According to PBEsol on HSE06 bands, n-type carriers in hexagonal yttrium oxide (P-3m1) has a conductivity mass at 300 K (a) of 0.75 m_e and a conductivity mass at 300 K (c) of 1.0 m_e. At the PBEsol on HSE06 bands+SOC level, p-type transport in lead sulfide (Pnma) shows a conductivity mass at 300 K (a) of 1.2 m_e, a conductivity mass at 300 K (b) of 0.26 m_e and a conductivity mass at 300 K (c) of 0.27 m_e.